Task: estimate the LMBJ result for Hg2InAlCl4 (space group Cm).
Answer: theoretical smallest direct gap 1.230 eV

Task: estimate the HSE06 result for a two-dimensional structure of NbSe2Cl2.
Answer: theoretical smallest direct gap 2.161 eV

Task: estimate the HISS+SOC result for Sr3Sb2O4Te2 (space group R-3m, rhombohedral).
Answer: theoretical smallest direct gap 2.068 eV

Task: estimate the rVV10 result for C28H30O2S2 (space group P-1, triclinic) (at 1 GPa).
Answer: theoretical smallest direct gap 0.669 eV